Simulation summary

## C3GaV4 (space group #194), sulfur at the carbon position (S_C) (site 1 of 2), doped with 5.56% sulfur
HSE06 results
average DOS within approximately ±0.4 eV of the Fermi level: 0.314 states/eV per atom